First-principles data

With GGA-PBE, we obtain for Ge_{Si} (site 1 of 3) in SnSiC₂ (space group P3m1) (1/9 substitution) (remark: doubtful: it includes the strain energy of another functional's geometry) a substitution energy of 0.9 eV.

With GGA-PBEsol, we obtain for Li substituting for Mg in MgLaGa (space group P31m) (1 in 9) a substitution energy of 0.2 eV.

With GGA-PBEsol, we obtain for Ga_{Zn} in ScZnInO₄ (scandium zinc indium oxide) (space group R3m) (1/4 substitution) a substitution energy of -0.1 eV.

With PET-OMat-S (machine-learned potential), we obtain for As_{Te} (next to 3 Sb) in GeSb₂Te₄ (space group R3m) (1/16 substitution) (remark: doubtful: it includes the strain energy of another functional's geometry) a substitution energy of 0.3 eV.

With PBE+D3(BJ), we obtain for Se substituting for S in 1T-TaS2 (space group P-3m1) (1 in 18) a substitution energy of 0.6 eV.

With PET-OMat-S (machine-learned potential), we obtain for P_{S} (next to 3 Be and 1 Zn) in BeZnS₂ (beryllium zinc sulfide) (space group P3m1) (-3% (0001) epitaxial strain, dopant fraction 1/18) a substitution energy of 2.1 eV.

With r2SCAN+D3(BJ), we obtain for Ge substituting for Sb (3-fold site) in Sb2S3 (space group C2/m) (1 in 12) a substitution energy of 0.6 eV.

Calculations on Ga_{Si} in FeB-type TiSi (space group Pnma) (1/16 substitution) with GGA-PBEsol yield a substitution energy of 0.7 eV.

Calculations on Si_{As} in AgPAsI (space group Pmm2) (1/8 substitution) with r2SCAN+rVV10 (remark: doubtful: it includes the strain energy of another functional's geometry) yield a substitution energy of 0.7 eV.

With GGA-PBEsol, we obtain for Si_{P} (site 2 of 4) in Al₆P₄AsSb (space group Cm) (1/12 substitution) a substitution energy of 2.0 eV.

Calculations on Se_{Te} in LiSbTe₂ (space group P-42₁m) (1/16 substitution) with PET-OMat-S (machine-learned potential) yield a substitution energy of -0.3 eV.

Calculations on Al substituting for Cd in Cd2HgS3 (space group Imm2) (under -0.75% of biaxial strain in the (001) plane, 1 in 10) with LDA yield a substitution energy of -0.8 eV.

With r²SCAN, we obtain for Se_{Cl} in TlCl (thallium chloride) (space group Cmcm) (1/12 substitution) a substitution energy of 2.6 eV.

With GGA-PBEsol, we obtain for Ga_{Sn} in Cu₂FeSnS₄ (copper iron tin sulfide) (space group Fmm2) (1/4 substitution) a substitution energy of -0.8 eV.

With PET-OMat-S (machine-learned potential), we obtain for Zn substituting for In in a sheet of InGa3Se4 (1 in 4) a substitution energy of 0.2 eV.

Calculations on In substituting for W (site 1 of 2) in WSiC2 (space group P3m1) (1 in 8) with vdW-DF-cx (remark: doubtful: it includes the strain energy of another functional's geometry) yield a substitution energy of 1.7 eV.